Computed values

With PBEsol, we obtain for the neutral indium vacancy in indium nitride [I4/mmm] (-2.4% biaxial strain in the (001) plane, 32-atom supercell) an average nearest-neighbor outward relaxation at the defect site of 0.144 Å and a maximum change in position of a host atom of 0.185 Å.

With r2SCAN, we obtain for a neutral Mg-on-In antisite (site 4 of 5) in MgIn12Sn3 [P4/mmm] (32-atom cell) an average nearest-neighbor outward relaxation at the defect site of -0.048 Å and a maximum change in position of a host atom of 0.234 Å.

Calculations on a neutral niobium-on-zirconium antisite (4-fold site) in LaZr2NbO8 [I-4] (supercell of 24 atoms) with r2SCAN yield an average nearest-neighbor outward relaxation at the defect site of -0.160 Å and a maximum change in position of a host atom of 0.222 Å.

With r2SCAN, we obtain for a neutral sulfur-on-silicon antisite in barium thiosilicate [P2_1/m] (supercell of 28 atoms) an average nearest-neighbor outward relaxation at the defect site of 0.126 Å and a maximum change in position of a host atom of 0.548 Å.

With rVV10, we obtain for the neutral tantalum vacancy in Ta2CrS6 [C2/m] (supercell of 36 atoms) an average nearest-neighbor outward relaxation at the defect site of 0.016 Å and a maximum change in position of a host atom of 0.304 Å.

With PBEsol, we obtain for the neutral manganese vacancy (next to 2 Ga, 5 Ge and 6 Mn) in Mn4GaGe3 [R3] (supercell of 32 atoms) an average nearest-neighbor outward relaxation at the defect site of -0.022 Å and a maximum change in position of a host atom of 0.174 Å.

With r2SCAN, we obtain for the neutral gold vacancy in Au2GeSb [R-3m] (supercell of 28 atoms) an average nearest-neighbor outward relaxation at the defect site of 0.325 Å and a maximum change in position of a host atom of 0.379 Å.

Calculations on a neutral platinum-on-sulfur antisite (site 2 of 4) in NbSnPt2S8 [C2/m] (supercell of 24 atoms) with r2SCAN+rVV10 yield an average nearest-neighbor outward relaxation at the defect site of -0.217 Å and a maximum change in position of a host atom of 1.240 Å.

Calculations on the neutral tantalum vacancy (next to 1 Mo and 7 W) in Ta6W5Mo [Immm] (supercell of 24 atoms) with r2SCAN yield an average nearest-neighbor outward relaxation at the defect site of -0.062 Å and a maximum change in position of a host atom of 0.070 Å.

Calculations on the neutral lithium vacancy in Li2MnI5 [Cm] (supercell of 32 atoms) with r2SCAN yield an average nearest-neighbor outward relaxation at the defect site of -0.004 Å and a maximum change in position of a host atom of 0.256 Å.

With r2SCAN, we obtain for a neutral Y-on-In antisite in Y3Pd2In3 [P31m] (24-atom cell) an average nearest-neighbor outward relaxation at the defect site of 0.029 Å and a maximum change in position of a host atom of 0.253 Å.

Calculations on the neutral palladium vacancy (site 2 of 4) in Ca2MnPd9 [P4/mmm] (supercell of 24 atoms) with r2SCAN yield an average nearest-neighbor outward relaxation at the defect site of -0.025 Å and a maximum change in position of a host atom of 0.179 Å.

With r2SCAN+D3(BJ), we obtain for a neutral W-on-Nb antisite in NbWS4 [P1] (36-atom cell) an average nearest-neighbor outward relaxation at the defect site of -0.047 Å and a maximum change in position of a host atom of 0.059 Å.

With r2SCAN, we obtain for a neutral O vacancy in KLaO2 [P63/mmc] (32-atom cell) an average nearest-neighbor outward relaxation at the defect site of 0.067 Å and a maximum change in position of a host atom of 0.104 Å.

With r2SCAN, we obtain for the neutral tungsten vacancy (site 2 of 2) in Ta4W3Mo [Pmmm] (supercell of 32 atoms) an average nearest-neighbor outward relaxation at the defect site of -0.058 Å and a maximum change in position of a host atom of 0.064 Å.

With r2SCAN, we obtain for the neutral titanium vacancy (site 2 of 2) in Zr2Ti3C5 [R-3m] (supercell of 40 atoms) an average nearest-neighbor outward relaxation at the defect site of 0.079 Å and a maximum change in position of a host atom of 0.084 Å.

Calculations on the neutral gallium vacancy (site 2 of 4) in Ga2TeSe [P-1] (supercell of 32 atoms) with rVV10 yield an average nearest-neighbor outward relaxation at the defect site of -0.270 Å and a maximum change in position of a host atom of 1.376 Å.

Calculations on the neutral niobium vacancy (4-fold site) in Nb5Si2P [Fmmm] (supercell of 32 atoms) with r2SCAN yield an average nearest-neighbor outward relaxation at the defect site of -0.189 Å and a maximum change in position of a host atom of 0.192 Å.

Calculations on the neutral rhodium vacancy (next to 2 Cr and 10 Rh) in CrRh8 [I4/mmm] (supercell of 27 atoms) with r2SCAN yield an average nearest-neighbor outward relaxation at the defect site of -0.019 Å and a maximum change in position of a host atom of 0.110 Å.

With r2SCAN, we obtain for a neutral P-on-Sb antisite in Ga8P5Sb3 [R3] (32-atom cell) an average nearest-neighbor outward relaxation at the defect site of -0.200 Å and a maximum change in position of a host atom of 0.228 Å.

Calculations on the neutral selenium vacancy (site 4 of 4) in Ga3AlSe4 [P6_3mc] (supercell of 48 atoms) with r2SCAN+D3(BJ) yield an average nearest-neighbor outward relaxation at the defect site of -0.332 Å and a maximum change in position of a host atom of 0.333 Å.

With r2SCAN, we obtain for a neutral O vacancy in SrTeO4 [I41/a] (24-atom cell) an average nearest-neighbor outward relaxation at the defect site of -0.058 Å and a maximum change in position of a host atom of 0.472 Å.

With r2SCAN, we obtain for the neutral oxygen vacancy (next to 2 Ti and 1 V) in TiVO4 [Pmc2_1] (supercell of 24 atoms) an average nearest-neighbor outward relaxation at the defect site of 0.043 Å and a maximum change in position of a host atom of 0.750 Å.

Calculations on a neutral Al vacancy (5-fold site) in BaPtAl6 [P4/mmm] (32-atom cell) with r2SCAN yield an average nearest-neighbor outward relaxation at the defect site of 0.056 Å and a maximum change in position of a host atom of 0.087 Å.